Computed values

GeSe2 (germanium(IV) selenide) (#205) by DFT-r2SCAN (remark: doubtful: it includes the strain energy of another functional's geometry) => ΔE (vs. Fdd2 phase) 265.2 meV atom⁻¹